{"compound": "monoclinic SrPt4P6", "space_group": "C2/c, monoclinic", "method": "DFT-r2SCAN", "formation enthalpy [eV per atom]": -0.93}